DFT-PBEsol run on BaAu₃B₂ (P6/mmm, hexagonal) finished: enthalpy of formation = 0.12 eV/atom
DFT-r2SCAN run on LaW2SiGeC (P4mm) finished: ρ = 10.28 g/cm³, average nearest-neighbor distance ⟨dNN⟩ = 2.343 Å, mean nearest-neighbour (NN) distance of silicon for a coordination number of 5 = 2.550 Å, mean nearest-neighbour (NN) distance of germanium for a coordination number of 5 = 2.640 Å